Simulation summary

Formula	Symmetry	Method	Cell volume per atom [Å³ per atom]
AcScWO$_{6}$	P312	PBEsol	14.3
CdPtIn	F-43m	r2SCAN+rVV10+SOC	21.4